Calculations on a substitutional arsenic impurity at the phosphorus site (site 2 of 2) in AuSr$_8$P$_5$ in I-4 (1/10 substitution) with SG4 yield a ΔE$_{sub}$ of -0.1 eV.